Crystal; Case; Method; Remark; Result
V_O with 2 N substituting for 2 adjacent O, near the amorphous Al₂O₃/amorphous SiO₂ interface; 0.6 Å into the a-Al₂O₃ from interface 1; r2SCAN; "one site in one model; one charge is only metastable; the glass itself may hold the carrier; a nearby site is lower; a lower state of another sort isn't counted; includes a wider rearrangement of the stack; the same calculation in HSE06 missed its lab check"; transition level above valence band of amorphous Al2O3 (+1/0) -0.14 eV
V_Si near the Al₂O₃/Si(001) interface; 0.4 Å into the Si from interface 2, the lower (001) face of Si against Al2O3, at a site bonded to 2 O + 2 Si; HSE06; "one site in one model; includes a wider rearrangement of the stack; not converged with the cell's size; this method missed its lab check"; "transition level above valence band of amorphous Al2O3 (-1/-2) 4.31 eV; transition level below conduction band of amorphous Al2O3 (-1/-2) 1.13 eV"
P-site vacancy close to the Al₂O₃/InP(001) interface (In-terminated substrate); 4.9 Å into the InP from interface 2, the lower cation-terminated (001) face of InP against Al2O3, at a site bonded to 4 In; HSE06; "one site in one model; this method missed its lab check"; "transition level above valence band of amorphous Al2O3 (+1/-1) 2.31 eV; transition level below conduction band of amorphous Al2O3 (+1/-1) 3.12 eV"
interstitial hydrogen close to the interface of a-Al₂O₃ on 1L MoS₂; 0.4 Å into the monolayer MoS2 from interface 2, bonded to 1 S at charge +1, bonded to 1 S at charge -1; HSE06+D3(BJ); "one site in one model; this method missed its lab check"; "transition level above valence band of amorphous Al2O3 (0/-1) 2.93 eV; transition level below conduction band of amorphous Al2O3 (0/-1) 2.50 eV"